First-principles data

[PBEsol] CaMgSc₂Zn₄ (space group R3̄m, No. 166): average DOS within approximately ±0.2 eV of the Fermi level = 0.559 states/eV per atom, shear modulus (VRH average) = 33.87 GPa, isotropic Young's modulus in the Voigt–Reuss–Hill (VRH) scheme = 86.01 GPa, elastic constant C11 = 124.2 GPa, elastic constant C12 = 36.86 GPa, elastic constant C13 = 36.50 GPa
[HSE06] Zr2Ti4MoN7 (space group C2/m), (001) surface, 13.5 Å film: average DOS within approximately ±0.2 eV of the Fermi level = 0.376 states/eV per atom
[HISS] LaMgPd (space group P6̄2m, No. 189), (101̄0) surface plane, 19.8 Å thick film: average DOS within approximately ±0.2 eV of the Fermi level = 0.677 states/eV per atom
[HSE06] Nb4RhPt3 (space group P4/mmm), (110) surface, 9.9 Å film: average DOS within approximately ±0.2 eV of the Fermi level = 0.697 states/eV per atom
[r2SCAN] LaSn₆V₆ (space group P6/mmm, No. 191), (101̄1) surface plane, 12.7 Å thick film: average DOS within approximately ±0.2 eV of the Fermi level = 0.611 states/eV per atom
[r2SCAN] CuSb₂Yb, (100)-cut slab, roughly 13 angstroms thick: average DOS within approximately ±0.2 eV of the Fermi level = 1.111 states/eV per atom
[r2SCAN] Au₃GaInSb, (100)-cut slab, thickness: approx. 8 Å, indexing: ordered cell: average DOS within approximately ±0.2 eV of the Fermi level = 0.450 states/eV per atom
[r2SCAN+rVV10] Al₃NiPtRu (space group P4mm, No. 99), (110) surface plane, 8.6 Å thick film: average DOS within approximately ±0.2 eV of the Fermi level = 0.274 states/eV per atom
[r2SCAN] BaGe₂Sr (space group Pmc2₁, No. 26), (010) surface plane, 6.3 Å thick film: average DOS within approximately ±0.2 eV of the Fermi level = 0.354 states/eV per atom
[rev-vdW-DF2] CoGaRuV (space group P4mm, No. 99), (110) surface plane, 8.4 Å thick film: average DOS within approximately ±0.2 eV of the Fermi level = 0.579 states/eV per atom, largest local spin magnetic moment μ_spin = 0.000 μB
[PBEsol] Sc2RhGa3 (space group P63/mmc), (10-10) surface, 9.1 Å film: average DOS within approximately ±0.2 eV of the Fermi level = 0.576 states/eV per atom
[HSE06] Pt4Pd3Sb (space group I4/mmm): average DOS within approximately ±0.2 eV of the Fermi level = 0.737 states/eV per atom
[HSE06] Co₄Ni (space group Immm, No. 71): average DOS within approximately ±0.2 eV of the Fermi level = 0.330 states/eV per atom, spin polarisation of the electronic states near the Fermi level = -33.40 %, largest local spin magnetic moment μ_spin = 2.064 μB
[PBEsol] O₄Ti₂V (space group Fdd2, No. 43), (100) surface plane, 11.8 Å thick film: average DOS within approximately ±0.2 eV of the Fermi level = 0.512 states/eV per atom, spin polarisation of the electronic states near the Fermi level = 5.25 %, largest local spin magnetic moment μ_spin = 1.657 μB
[BEEF-vdW] CuNiO2, (100) film, about 7 Å thick (on the ordered crystal's own axes), with Li for the outermost Cu: average DOS within approximately ±0.2 eV of the Fermi level = 0.450 states/eV per atom, spin polarisation of the electronic states near the Fermi level = -74.94 %, largest local spin magnetic moment μ_spin = 0.352 μB
[PBEsol] TiVC (space group R3m), (11-20) surface, 6.0 Å film: average DOS within approximately ±0.2 eV of the Fermi level = 0.833 states/eV per atom
[LDA] PdNi4, (110) film, about 9 Å thick ({100} on the underlying cubic axes), with Fe for the outermost Pd: average DOS within approximately ±0.2 eV of the Fermi level = 1.526 states/eV per atom, spin polarisation of the electronic states near the Fermi level = -78.50 %, largest local spin magnetic moment μ_spin = 3.126 μB
[vdW-DF] VRh (space group P4/mmm): average DOS within approximately ±0.2 eV of the Fermi level = 1.093 states/eV per atom, Fermi velocity averaged over the Fermi surface = 4.425 10⁵ m/s
[HSE06] Zr4TiC5 (space group I4/mmm): average DOS within approximately ±0.2 eV of the Fermi level = 0.097 states/eV per atom
[r2SCAN+rVV10] NiPt₂Y₃ (space group P2₁/m, No. 11), (001) surface plane, 10.5 Å thick film: average DOS within approximately ±0.2 eV of the Fermi level = 0.682 states/eV per atom
[LDA] CrB-type NbB (space group Cmcm): average DOS within approximately ±0.2 eV of the Fermi level = 0.253 states/eV per atom, Fermi velocity averaged over the Fermi surface = 5.520 10⁵ m/s
[r2SCAN] Mo₆Ta₅W (space group Immm, No. 71), (001) surface plane, 20.3 Å thick film: average DOS within approximately ±0.2 eV of the Fermi level = 0.661 states/eV per atom
[r2SCAN] Hf₃Si, (111)-cut slab, t ≈ 7 Å, outermost Hf atoms replaced with Ni: average DOS within approximately ±0.2 eV of the Fermi level = 0.860 states/eV per atom
[LDA] CV₃ (space group Pnma, No. 62), (100) surface plane, 8.2 Å thick film: average DOS within approximately ±0.2 eV of the Fermi level = 0.947 states/eV per atom
[HSE12] CoIr (space group R3̄m, No. 166), (101̄1) surface plane, 9.1 Å thick film (remark: doubtful: the cells may be in different spin or electronic states, so their differences needn't come from the stated change): average DOS within approximately ±0.2 eV of the Fermi level = 0.314 states/eV per atom, spin polarisation of the electronic states near the Fermi level = -0.63 %, largest local spin magnetic moment μ_spin = 2.319 μB
[PBEsol] O₂Sb₃Sr₆, (101)-cut slab, around 15 Å in thickness, indices relative to the ordered structure's axes, outermost O exchanged for C: average DOS within approximately ±0.2 eV of the Fermi level = 0.825 states/eV per atom
[r2SCAN] Au₂Cu (space group I4/mmm, No. 139), (001) surface plane, 22.9 Å thick film (remark: doubtful): average DOS within approximately ±0.2 eV of the Fermi level = 0.245 states/eV per atom
[HSE12s] AlGa₂Y₆ (space group P6̄2m, No. 189), (101̄0) surface plane, 13.5 Å thick film: average DOS within approximately ±0.2 eV of the Fermi level = 0.947 states/eV per atom
[r2SCAN+SOC] Al₂CuRu (space group Fm3̄m, No. 225), (110) surface plane, 4.2 Å thick film: average DOS within approximately ±0.2 eV of the Fermi level = 0.481 states/eV per atom
[HSE06] Sc6Zn5Sn, (010) film, about 7 Å thick ({110} on the underlying cubic axes), with Zr for the outermost Sc: average DOS within approximately ±0.2 eV of the Fermi level = 0.739 states/eV per atom
[r2SCAN+SOC] NbW2Mo (space group Fm-3m), (110) surface, 6.7 Å film: average DOS within approximately ±0.2 eV of the Fermi level = 0.997 states/eV per atom
[LDA] Ca₂Ni₂Zn (space group Immm, No. 71): average DOS within approximately ±0.2 eV of the Fermi level = 0.528 states/eV per atom